Computed values

When a Cl atom (bonded to Ti of the surface) of the adsorbed product of the step TiCl4 → TiCl3* + Cl* on bare rutile TiO2(110) (coverage 0.87 per nm²) is calculated with r²SCAN on r²SCAN+rVV10 geometries (remark: the product may have lower forms), the Bader charge of Cl (ground state) is -0.50 e, the Bader charge of Cl (with the core hole, counting its charge) is 0.11 e and the adsorbate's gain of Bader electrons with the core hole (which overstates the charge transfer) is 0.32.